compound & space group & system & theory & result \\
\hline
ordered Zn0.5Cd0.5Se0.5Te0.5 & Pmm2 & - & PBEsol & harmonic mean of the directional hole effective masses 0.153 mₑ \\
ordered Hf0.25Zr0.75O2 & I-42m & - & HSE06@PBE & calculated lowest direct band-gap energy E_dir 6.197 eV \\
Bi2Te2Se & - & freestanding sheet & r2SCAN+D3(BJ) & ionization potential 5.60 eV \\
ordered MoSe1.25Te0.75 & P3m1 & - & LDA & calculated band gap Eg 0.26 eV \\
ordered In0.5Al0.5P & R3m & -2.4% uniaxial strain along [11-20] & LDA & harmonic mean of the directional hole effective masses 0.257 mₑ; E_strained − E_unstrained 4.428 meV/atom; σ_uniaxial (tensile > 0) -2.666 GPa \\
Mg3ZnO4 & R3m & - & AM05 & V/N 9.7 Å^3/atom \\
ordered MnSe0.5Te0.5 & C222 & - & PBEsol & bulk modulus B 46 GPa \\
SrFeCO2 & P4/mmm & - & RPBE & total magnetic moment per atom 0.35 μ_B/atom \\
ordered PdNiSi0.5Ge1.5 & Pm & - & r2SCAN & near-Fermi-level density of states (DOS, window half-width ≈ 0.2 eV) 0.345 states/eV per atom \\
AgSi2 & I4/mcm & - & r2SCAN & V/N 17.1 Å^3/atom \\
ZrNb2MoN4 & Cm & +3% biaxial strain in the (100) plane & r2SCAN & near-Fermi-level density of states (DOS, window half-width ≈ 0.2 eV) 0.259 states/eV per atom; E_strained − E_unstrained 29.14 meV/atom; ⟨σ∥⟩ (tension positive) 13.77 GPa \\
Co4Pd3Ni & Amm2 & - & PBE & near-Fermi-level density of states (DOS, window half-width ≈ 0.2 eV) 1.002 states/eV per atom; DOS spin polarization near EF -71.13 %; highest spin moment of any atom 1.859 Bohr magnetons \\